| Compound | Symmetry | System | Theory | Density of states within about 0.2 eV of the Fermi level [states/eV per atom] | Spin polarisation near the Fermi level [%] | Largest spin moment on one atom [μB] | Energy relative to the unstrained cell [meV/atom] | Mean in-plane stress, positive in tension [GPa] |
|---|---|---|---|---|---|---|---|---|
| CrCTe | #31 | +2% biaxial strain in the (010) plane, other dimensions held | GGA-PBE | 0.329 | 71.40 | 2.382 | 10.80 | 5.451 |